Relaxed structures from a DFT study of GaEt3 adsorbed on aminated monoclinic HfO2(001), with 3.8 bridging NH2 and 3.8 bridging OH per nm²

They can include metastable forms and reference structures, such as a clean host or a free molecule. Learned potentials proposed many of the starting structures, and made any amorphous part.

A slab (C6GaH39Hf32N8O64), relaxed in r2SCAN+rVV10 with the first 40 atoms held:
150
Lattice="10.179 0 0 0 10.3684 0 0 0 33" pbc="T T F"
H 4.284 1.05 5.001
H 9.373 1.047 5
H 4.287 6.232 5
H 9.374 6.232 5.001
H 3.098 2.048 5.49
H 8.188 2.046 5.488
H 3.101 7.231 5.486
H 8.187 7.23 5.488
N 3.767 1.36 5.815
N 8.857 1.359 5.814
N 3.769 6.543 5.813
N 8.856 6.543 5.814
O 4.429 3.962 6.258
O 9.518 3.962 6.258
O 4.428 9.146 6.258
O 9.518 9.146 6.258
H 0.518 0.019 6.366
H 5.608 0.019 6.365
H 0.519 5.203 6.365
H 5.607 5.203 6.369
O 1.145 0.739 6.639
O 6.234 0.739 6.64
O 1.146 5.925 6.638
O 6.234 5.923 6.642
Hf 2.993 4.974 7.156
Hf 8.082 4.974 7.157
Hf 2.992 10.159 7.157
Hf 8.082 10.158 7.157
Hf 5.071 2.413 7.383
Hf 10.161 2.412 7.382
Hf 5.071 7.597 7.383
Hf 10.16 7.596 7.383
O 1.775 3.385 7.637
O 6.864 3.384 7.637
O 1.775 8.568 7.637
O 6.864 8.569 7.637
O 3.574 1.24 8.471
O 8.664 1.239 8.471
O 3.574 6.424 8.47
O 8.663 6.423 8.471
O 4.04 3.898 8.773
O 9.129 3.899 8.773
O 4.039 9.082 8.773
O 9.127 9.08 8.774
O 0.781 1.693 9.329
O 5.871 1.691 9.33
O 0.779 6.877 9.331
O 5.872 6.875 9.33
Hf 2.464 2.778 9.656
Hf 7.554 2.778 9.656
Hf 2.464 7.959 9.654
Hf 7.555 7.959 9.659
Hf 4.697 0.223 10.108
Hf 9.787 0.221 10.108
Hf 4.7 5.406 10.11
Hf 9.787 5.406 10.114
O 1.323 4.308 10.362
O 6.414 4.305 10.369
O 1.324 9.486 10.364
O 6.409 9.481 10.368
O 3.128 1.333 11.044
O 8.218 1.332 11.042
O 3.13 6.518 11.045
O 8.211 6.518 11.067
O 3.627 3.84 11.325
O 8.715 3.84 11.325
O 3.626 9.021 11.328
O 8.715 9.021 11.329
O 0.338 0.862 12.012
O 5.427 0.861 12.013
O 0.334 6.047 12.023
O 5.429 6.05 12.02
Hf 2.062 4.952 12.266
Hf 7.149 4.953 12.273
Hf 2.056 10.131 12.264
Hf 7.147 10.132 12.262
Hf 4.29 2.401 12.716
Hf 9.385 2.406 12.711
Hf 4.287 7.587 12.719
Hf 9.372 7.584 12.734
O 0.91 3.452 13.009
O 5.998 3.451 13.011
O 0.888 8.648 13.026
O 5.988 8.644 13.04
O 2.709 1.275 13.604
O 7.804 1.281 13.598
O 2.716 6.464 13.607
O 7.775 6.462 13.672
O 3.198 3.945 13.893
O 8.296 3.956 13.886
O 3.187 9.122 13.894
O 8.271 9.125 13.893
O 4.957 1.824 14.741
O 10.05 1.83 14.746
O 10.04 7.01 14.748
O 4.969 7.005 14.76
Hf 6.774 2.748 14.962
Hf 1.689 2.756 14.973
Hf 1.679 7.948 14.986
Hf 6.757 7.951 14.99
Hf 3.745 0.215 15.22
Hf 8.839 0.22 15.21
Hf 3.754 5.4 15.228
Hf 8.861 5.382 15.244
O 5.624 4.44 15.646
O 0.543 4.465 15.633
O 5.621 9.656 15.645
O 0.514 9.643 15.68
H 1.158 5.184 15.949
H 6.242 0.007 15.95
H 6.233 5.135 15.998
H 1.136 10.358 15.982
O 2.312 1.23 16.13
O 7.391 1.212 16.12
O 2.305 6.408 16.12
O 7.4 6.377 16.253
N 2.971 3.829 16.548
N 8.112 3.776 16.508
N 2.958 9.018 16.545
N 8.061 9.008 16.525
H 8.795 3.073 16.767
H 3.634 3.145 16.892
H 3.617 8.331 16.896
H 8.762 8.355 16.851
H 10.043 6.824 17.272
H 7.626 4.02 17.366
H 2.449 4.149 17.357
H 2.434 9.341 17.351
H 7.565 9.32 17.352
H 4.627 6.808 17.739
H 5.436 8.369 17.787
H 5.659 3.234 18.031
H 9.949 5.404 18.317
C 9.997 6.499 18.322
C 5.346 7.415 18.314
Ga 7.067 6.422 18.351
H 0.792 6.775 18.74
H 4.646 4.404 18.859
C 5.545 3.789 18.967
C 8.804 7.114 19.05
H 8.887 8.204 19.061
H 7.673 4.032 19.337
C 6.77 4.65 19.268
C 4.777 7.65 19.716
H 3.818 8.177 19.702
H 5.346 3.053 19.752
H 8.831 6.803 20.101
H 4.62 6.707 20.246
H 6.66 5.062 20.283
H 5.462 8.248 20.324

A slab (C6GaH39Hf32N8O64), relaxed in r2SCAN+rVV10 with the first 40 atoms held:
150
Lattice="10.179 0 0 0 10.3684 0 0 0 33" pbc="T T F"
H 4.284 1.05 5.001
H 9.373 1.047 5
H 4.287 6.232 5
H 9.374 6.232 5.001
H 3.098 2.048 5.49
H 8.188 2.046 5.488
H 3.101 7.231 5.486
H 8.187 7.23 5.488
N 3.767 1.36 5.815
N 8.857 1.359 5.814
N 3.769 6.543 5.813
N 8.856 6.543 5.814
O 4.429 3.962 6.258
O 9.518 3.962 6.258
O 4.428 9.146 6.258
O 9.518 9.146 6.258
H 0.518 0.019 6.366
H 5.608 0.019 6.365
H 0.519 5.203 6.365
H 5.607 5.203 6.369
O 1.145 0.739 6.639
O 6.234 0.739 6.64
O 1.146 5.925 6.638
O 6.234 5.923 6.642
Hf 2.993 4.974 7.156
Hf 8.082 4.974 7.157
Hf 2.992 10.159 7.157
Hf 8.082 10.158 7.157
Hf 5.071 2.413 7.383
Hf 10.161 2.412 7.382
Hf 5.071 7.597 7.383
Hf 10.16 7.596 7.383
O 1.775 3.385 7.637
O 6.864 3.384 7.637
O 1.775 8.568 7.637
O 6.864 8.569 7.637
O 3.574 1.24 8.471
O 8.664 1.239 8.471
O 3.574 6.424 8.47
O 8.663 6.423 8.471
O 4.04 3.898 8.772
O 9.129 3.898 8.773
O 4.039 9.082 8.772
O 9.127 9.08 8.773
O 0.781 1.692 9.329
O 5.87 1.693 9.331
O 0.779 6.877 9.331
O 5.871 6.877 9.332
Hf 2.464 2.778 9.656
Hf 7.554 2.778 9.656
Hf 2.465 7.959 9.654
Hf 7.555 7.959 9.659
Hf 4.697 0.222 10.107
Hf 9.787 0.221 10.108
Hf 4.7 5.405 10.11
Hf 9.787 5.406 10.114
O 1.323 4.308 10.361
O 6.416 4.308 10.365
O 1.323 9.485 10.363
O 6.411 9.484 10.365
O 3.128 1.333 11.044
O 8.217 1.332 11.042
O 3.129 6.517 11.045
O 8.211 6.518 11.067
O 3.626 3.84 11.324
O 8.716 3.839 11.323
O 3.626 9.02 11.326
O 8.715 9.019 11.329
O 0.338 0.862 12.012
O 5.424 0.855 12.016
O 0.334 6.047 12.023
O 5.425 6.044 12.023
Hf 2.06 4.951 12.266
Hf 7.15 4.953 12.272
Hf 2.055 10.13 12.262
Hf 7.146 10.13 12.262
Hf 4.289 2.401 12.714
Hf 9.385 2.405 12.711
Hf 4.286 7.585 12.717
Hf 9.372 7.584 12.735
O 6.003 3.444 13.001
O 0.909 3.451 13.009
O 0.887 8.648 13.028
O 5.993 8.632 13.028
O 2.707 1.275 13.603
O 7.805 1.279 13.598
O 2.713 6.463 13.608
O 7.777 6.462 13.671
O 3.196 3.944 13.892
O 8.298 3.958 13.886
O 3.187 9.121 13.891
O 8.271 9.124 13.894
O 4.953 1.832 14.737
O 10.05 1.829 14.748
O 4.966 7.007 14.762
O 10.04 7.011 14.753
Hf 6.775 2.747 14.955
Hf 1.689 2.757 14.974
Hf 1.679 7.949 14.987
Hf 6.757 7.951 14.986
Hf 3.745 0.219 15.214
Hf 8.838 0.217 15.212
Hf 3.752 5.401 15.226
Hf 8.858 5.384 15.248
O 5.623 4.436 15.63
O 0.545 4.463 15.633
O 5.629 9.674 15.605
O 0.514 9.644 15.681
H 6.247 0.023 15.929
H 6.23 5.129 15.987
H 1.157 5.18 15.957
H 1.135 10.359 15.981
O 2.313 1.235 16.13
O 7.388 1.212 16.118
O 2.311 6.413 16.126
O 7.386 6.375 16.243
N 8.113 3.772 16.505
N 2.955 9.026 16.542
N 8.06 9.007 16.532
N 2.984 3.833 16.556
H 8.799 3.07 16.754
H 3.643 3.138 16.889
H 3.603 8.335 16.905
H 8.756 8.35 16.866
H 9.997 6.727 17.3
H 2.433 9.362 17.344
H 7.608 3.985 17.358
H 2.465 4.148 17.368
H 5.42 8.243 17.384
H 7.554 9.321 17.353
H 5.699 4.099 18.282
H 9.877 5.258 18.276
Ga 6.98 6.418 18.321
C 9.936 6.35 18.333
H 4.516 7.089 18.349
C 5.442 7.682 18.322
H 0.731 6.597 18.771
C 6.35 4.625 18.989
C 8.747 6.946 19.08
H 7.178 3.946 19.225
H 8.857 8.032 19.157
H 4.594 9.382 19.432
C 5.444 8.691 19.473
H 6.352 9.302 19.469
H 4.692 5.528 20.092
H 8.752 6.575 20.111
C 5.571 4.906 20.281
H 5.409 8.192 20.445
H 5.221 3.988 20.763
H 6.184 5.436 21.015

A slab (C6GaH39Hf32N8O64), relaxed in r2SCAN+rVV10 with the first 40 atoms held:
150
Lattice="10.179 0 0 0 10.3684 0 0 0 33" pbc="T T F"
H 4.284 1.05 5.001
H 9.373 1.047 5
H 4.287 6.232 5
H 9.374 6.232 5.001
H 3.098 2.048 5.49
H 8.188 2.046 5.488
H 3.101 7.231 5.486
H 8.187 7.23 5.488
N 3.767 1.36 5.815
N 8.857 1.359 5.814
N 3.769 6.543 5.813
N 8.856 6.543 5.814
O 4.429 3.962 6.258
O 9.518 3.962 6.258
O 4.428 9.146 6.258
O 9.518 9.146 6.258
H 0.518 0.019 6.366
H 5.608 0.019 6.365
H 0.519 5.203 6.365
H 5.607 5.203 6.369
O 1.145 0.739 6.639
O 6.234 0.739 6.64
O 1.146 5.925 6.638
O 6.234 5.923 6.642
Hf 2.993 4.974 7.156
Hf 8.082 4.974 7.157
Hf 2.992 10.159 7.157
Hf 8.082 10.158 7.157
Hf 5.071 2.413 7.383
Hf 10.161 2.412 7.382
Hf 5.071 7.597 7.383
Hf 10.16 7.596 7.383
O 1.775 3.385 7.637
O 6.864 3.384 7.637
O 1.775 8.568 7.637
O 6.864 8.569 7.637
O 3.574 1.24 8.471
O 8.664 1.239 8.471
O 3.574 6.424 8.47
O 8.663 6.423 8.471
O 4.039 3.899 8.774
O 9.13 3.897 8.773
O 4.038 9.081 8.772
O 9.128 9.08 8.774
O 0.782 1.69 9.329
O 5.871 1.693 9.33
O 0.783 6.874 9.329
O 5.868 6.878 9.332
Hf 2.464 2.778 9.656
Hf 7.554 2.777 9.656
Hf 2.466 7.958 9.657
Hf 7.554 7.959 9.657
Hf 4.699 0.221 10.107
Hf 9.786 0.222 10.108
Hf 4.697 5.407 10.114
Hf 9.789 5.405 10.111
O 1.324 4.305 10.369
O 6.412 4.306 10.363
O 1.319 9.48 10.367
O 6.413 9.486 10.366
O 3.129 1.331 11.04
O 8.217 1.332 11.045
O 8.219 6.518 11.047
O 3.122 6.517 11.064
O 3.625 3.84 11.325
O 8.716 3.839 11.326
O 3.626 9.018 11.323
O 8.714 9.021 11.332
O 0.338 0.861 12.011
O 5.426 0.862 12.015
O 5.423 6.046 12.022
O 0.338 6.05 12.023
Hf 2.058 4.953 12.274
Hf 7.15 4.95 12.267
Hf 2.059 10.133 12.258
Hf 7.145 10.13 12.269
Hf 4.297 2.408 12.711
Hf 9.378 2.398 12.716
Hf 4.284 7.584 12.732
Hf 9.372 7.585 12.723
O 0.911 3.448 13.009
O 5.998 3.456 13.014
O 0.892 8.649 13.041
O 5.979 8.643 13.028
O 2.717 1.284 13.593
O 7.8 1.274 13.607
O 7.799 6.461 13.612
O 2.688 6.464 13.665
O 8.286 3.94 13.894
O 3.208 3.959 13.891
O 3.183 9.129 13.877
O 8.274 9.121 13.901
O 4.964 1.833 14.747
O 10.053 1.814 14.739
O 4.947 7.01 14.756
O 10.047 7.008 14.767
Hf 1.686 2.744 14.961
Hf 6.779 2.754 14.978
Hf 6.768 7.943 14.995
Hf 1.666 7.957 14.98
Hf 3.76 0.218 15.2
Hf 8.844 0.21 15.227
Hf 3.758 5.387 15.249
Hf 8.836 5.396 15.228
O 0.523 4.432 15.635
O 5.617 4.463 15.647
O 0.541 9.647 15.67
O 5.625 9.648 15.673
H 1.128 5.137 15.984
H 6.232 5.176 15.972
H 1.165 10.366 15.972
H 6.245 10.363 15.981
O 2.313 1.206 16.115
O 7.409 1.225 16.132
O 7.396 6.407 16.133
O 2.254 6.372 16.224
N 3.005 3.781 16.514
N 8.052 3.825 16.549
N 3.015 8.995 16.494
N 8.078 9.004 16.558
H 3.696 3.084 16.771
H 3.74 8.352 16.793
H 8.714 3.136 16.887
H 8.743 8.314 16.888
H 2.531 9.282 17.335
H 2.515 4.011 17.374
H 7.538 4.146 17.363
H 4.851 6.762 17.381
H 7.562 9.312 17.374
H 0.707 8.447 17.972
H 0.342 3.695 18.079
Ga 2.405 6.456 18.316
C 4.412 6.658 18.388
H 4.959 4.558 18.619
C 1.132 7.916 18.831
H 9.816 5.095 18.865
H 4.655 7.614 18.87
C 0.362 4.284 18.999
C 5.14 5.52 19.108
H 6.224 5.677 19.135
H 2.483 3.99 19.335
C 1.765 4.816 19.291
H 0.283 7.414 19.312
H 2.588 9.464 19.397
H 10.158 3.642 19.8
C 1.737 8.92 19.82
H 4.799 5.417 20.141
H 1.014 9.67 20.155
H 1.774 5.236 20.309
H 2.113 8.416 20.715

A slab (C6GaH39Hf32N8O64), relaxed in r2SCAN+rVV10 with the first 40 atoms held:
150
Lattice="10.179 0 0 0 10.3684 0 0 0 33" pbc="T T F"
H 4.284 1.05 5.001
H 9.373 1.047 5
H 4.287 6.232 5
H 9.374 6.232 5.001
H 3.098 2.048 5.49
H 8.188 2.046 5.488
H 3.101 7.231 5.486
H 8.187 7.23 5.488
N 3.767 1.36 5.815
N 8.857 1.359 5.814
N 3.769 6.543 5.813
N 8.856 6.543 5.814
O 4.429 3.962 6.258
O 9.518 3.962 6.258
O 4.428 9.146 6.258
O 9.518 9.146 6.258
H 0.518 0.019 6.366
H 5.608 0.019 6.365
H 0.519 5.203 6.365
H 5.607 5.203 6.369
O 1.145 0.739 6.639
O 6.234 0.739 6.64
O 1.146 5.925 6.638
O 6.234 5.923 6.642
Hf 2.993 4.974 7.156
Hf 8.082 4.974 7.157
Hf 2.992 10.159 7.157
Hf 8.082 10.158 7.157
Hf 5.071 2.413 7.383
Hf 10.161 2.412 7.382
Hf 5.071 7.597 7.383
Hf 10.16 7.596 7.383
O 1.775 3.385 7.637
O 6.864 3.384 7.637
O 1.775 8.568 7.637
O 6.864 8.569 7.637
O 3.574 1.24 8.471
O 8.664 1.239 8.471
O 3.574 6.424 8.47
O 8.663 6.423 8.471
O 4.038 3.897 8.775
O 9.128 3.897 8.775
O 4.038 9.082 8.774
O 9.128 9.081 8.774
O 0.783 1.689 9.327
O 5.872 1.69 9.327
O 0.782 6.873 9.327
O 5.872 6.874 9.328
Hf 2.463 2.777 9.658
Hf 7.552 2.776 9.657
Hf 2.464 7.96 9.656
Hf 7.554 7.96 9.658
Hf 4.696 0.224 10.109
Hf 9.787 0.223 10.11
Hf 4.699 5.407 10.111
Hf 9.788 5.407 10.111
O 1.321 4.3 10.37
O 6.41 4.298 10.372
O 1.319 9.482 10.369
O 6.408 9.483 10.367
O 3.127 1.334 11.046
O 8.217 1.334 11.045
O 3.128 6.517 11.047
O 8.217 6.517 11.051
O 3.625 3.84 11.334
O 8.714 3.842 11.333
O 3.623 9.024 11.331
O 8.713 9.023 11.331
O 0.339 0.87 12.013
O 5.429 0.871 12.012
O 0.342 6.055 12.014
O 5.431 6.053 12.014
Hf 7.147 4.95 12.274
Hf 2.059 4.95 12.272
Hf 2.055 10.132 12.268
Hf 7.144 10.132 12.265
Hf 4.287 2.402 12.722
Hf 9.378 2.406 12.718
Hf 4.286 7.583 12.72
Hf 9.375 7.583 12.723
O 0.898 3.463 13.029
O 5.985 3.464 13.034
O 0.887 8.655 13.037
O 5.98 8.651 13.032
O 2.709 1.276 13.61
O 7.8 1.278 13.606
O 2.711 6.462 13.614
O 7.794 6.461 13.623
O 3.192 3.942 13.908
O 8.281 3.945 13.907
O 3.185 9.122 13.9
O 8.273 9.122 13.899
O 10.051 1.815 14.748
O 4.964 6.997 14.747
O 10.046 7.001 14.748
O 4.961 1.813 14.753
Hf 1.68 2.755 14.982
Hf 6.768 2.752 14.981
Hf 1.676 7.94 14.986
Hf 6.765 7.941 14.984
Hf 3.746 0.211 15.226
Hf 8.843 0.215 15.212
Hf 3.751 5.398 15.243
Hf 8.837 5.401 15.248
O 0.521 4.443 15.678
O 5.615 4.439 15.693
O 0.513 9.631 15.702
O 5.611 9.633 15.683
H 1.137 5.16 15.983
H 6.229 5.153 16.005
H 1.138 10.349 15.993
H 6.233 10.354 15.974
O 2.308 1.218 16.136
O 7.403 1.211 16.132
O 2.302 6.405 16.132
O 7.394 6.417 16.157
N 2.967 3.812 16.56
N 8.068 3.802 16.552
N 2.973 9.005 16.556
N 8.06 9.008 16.559
H 3.629 3.121 16.893
H 8.744 3.114 16.863
H 3.634 8.312 16.885
H 8.773 8.377 16.907
H 2.43 4.112 17.366
H 7.54 4.078 17.372
H 9.937 6.635 17.38
H 5.059 6.739 17.391
H 2.458 9.318 17.371
H 7.596 9.43 17.356
H 4.212 5.494 18.32
H 5.225 9.828 18.253
C 9.981 6.286 18.421
C 4.838 6.387 18.406
H 9.464 5.325 18.469
H 0.863 6.111 18.617
H 6.644 5.249 18.758
H 4.23 7.162 18.878
C 6.132 6.122 19.172
Ga 7.411 7.624 19.235
H 9.879 8.283 19.255
C 5.404 9.903 19.329
H 7.556 10.178 19.312
C 9.364 7.322 19.358
H 5.207 0.571 19.621
C 6.821 9.463 19.698
H 4.652 9.281 19.82
H 5.896 5.862 20.212
H 9.532 7.012 20.398
H 6.948 9.506 20.79

The free adsorbate (C6GaH15), relaxed in r2SCAN+rVV10:
22
C6GaH15
Ga 0.147 0.227 -0.32
C -1.349 -2.326 -0.157
C 0.041 -1.714 0.016
H -1.362 -3.397 0.063
H -2.082 -1.852 0.499
H -1.716 -2.203 -1.179
H 0.77 -2.215 -0.63
H 0.411 -1.885 1.035
C -2.101 1.545 0.911
C -1.526 1.26 -0.485
H -1.413 2.137 1.52
H -3.041 2.101 0.861
H -2.305 0.623 1.461
H -2.254 0.695 -1.074
H -1.348 2.2 -1.014
C 3.104 0.215 -0.099
C 1.902 1.122 -0.359
H 3.038 -0.267 0.879
H 3.17 -0.585 -0.84
H 4.051 0.761 -0.127
H 1.996 1.618 -1.332
H 1.87 1.941 0.368
